Simulation summary

crystal; symmetry; theory; remark; excess enthalpy over a mechanical mixture of R-3m YCl and R-3m LaCl [meV atom⁻¹]
La2YCl3; C2/m; r2SCAN+D3(BJ); doubtful: the reference from which the result counts may be unsound; -31.72
La5YCl6; Cm; r2SCAN+D3(BJ); doubtful: the reference from which the result counts may be unsound; -21.34